First-principles data

Cs2AgGaF6 [Fm-3m] by r²SCAN+rVV10 => formation enthalpy -2.75 eV/atom
CsHfTaO5 [P21/m] by r²SCAN => formation enthalpy -3.18 eV/atom
AgF2 [Cmce] by r²SCAN => formation enthalpy -1.33 eV/atom [experiment: AgF2 (Pbca): formation enthalpy -359.6 kJ/mol (298 K)]
TiWRu2 [Fm-3m], spin-unpolarized by r²SCAN => formation enthalpy -0.20 eV/atom
BaAg2Se2 [P-3m1] by HSEsol => formation enthalpy -1.05 eV/atom
KBS2 [C2/c] by r²SCAN => formation enthalpy -0.96 eV/atom
TmPdPb [P-62m] by PBE => formation enthalpy -0.70 eV/atom
CeAu4Ga2 [I4/mmm] by r²SCAN => formation enthalpy -0.48 eV/atom
TaRh6B3 [P6_3mc] by r²SCAN => formation enthalpy -0.48 eV/atom
Ni2O3 [C2/m] by r²SCAN+U => formation enthalpy -0.86 eV/atom [experiment: Ni2O3 (phase not stated): formation enthalpy -489.5 kJ/mol]
IrSeBr [Pnma], spin-unpolarized by r²SCAN+D4 => formation enthalpy -0.32 eV/atom
RuZn6 [Fm-3m] by r²SCAN => formation enthalpy -0.16 eV/atom
POF3 [P-3m1] by r²SCAN+D4 => formation enthalpy -2.66 eV/atom
Li2MgSiO4 [I-42m] by r²SCAN+U => formation enthalpy -2.86 eV/atom
CeIr5 [F-43m] by PBE => formation enthalpy -0.06 eV/atom
Ca2MnVO6 [P2_1/c] by r²SCAN+U => formation enthalpy -2.75 eV/atom
ZnAl2Te4 [I-4] by r²SCAN+rVV10 => formation enthalpy -0.55 eV/atom
Si3(NH3)NH4Br7 [P1] by r²SCAN+D4 => formation enthalpy -0.58 eV/atom
TiO(IO3)2 [Cmc2_1] by r²SCAN+rVV10 => formation enthalpy -1.22 eV/atom
LiMn2FeO4 [I-42m] by r²SCAN+U => formation enthalpy -1.95 eV/atom
Lu3UN4 [I4/mmm] by r²SCAN => formation enthalpy -1.90 eV/atom
LuPd2Al [P6_3/mmc] by r²SCAN => formation enthalpy -0.96 eV/atom
TlMoCl6 [R-3] by r²SCAN+U+rVV10 => formation enthalpy -1.03 eV/atom
CaNiN [P4_2/mmc] by PBE => formation enthalpy -0.67 eV/atom
ThTc2Ru2B4 [P2/c], no spin by r²SCAN => formation enthalpy -0.51 eV/atom
KV2Br6 [R3] by r²SCAN+U => formation enthalpy -1.19 eV/atom
SmCuS2 [P2_1/c] by r²SCAN => formation enthalpy -1.62 eV/atom
Np2Ir2Si [I4/mmm] by r²SCAN => formation enthalpy -0.34 eV/atom
K2LiAlP2 [Ibam] by HSEsol => formation enthalpy -0.73 eV/atom
AgCdF5 [C2/c], no spin by r²SCAN => formation enthalpy -1.69 eV/atom
LiLaI2 [P63/mmc] by r²SCAN+rVV10 => formation enthalpy -1.26 eV/atom
CaB2O4 [Imm2], spin-unpolarized by r²SCAN => formation enthalpy -2.89 eV/atom [experiment: CaB2O4 (orthorhombic, Pbcn): formation enthalpy -2031 kJ/mol]